{"compound": "MnZn intermetallic", "space_group": "Pm-3m, no. 221", "system": "(1 1 0) surface, film 8.3 angstroms in thickness", "method": "LDA", "theoretical Eg [eV]": 0.00}
{"compound": "Co₂NiCu₃ intermetallic", "space_group": "P-3m1, no. 164", "method": "PBE", "lattice parameter a [Å]": 2.513, "cell parameter along the c axis [Å]": 12.52}